Computed values

Compound & Space group & Theory & Remark & Result \\
\hline
ZrGeO4 & Pmma & RPBE & - & formation energy -2.25 eV per atom \\
GeTiO₃ & Amm2, orthorhombic & PBE & doubtful & electron effective mass 1.44 mₑ \\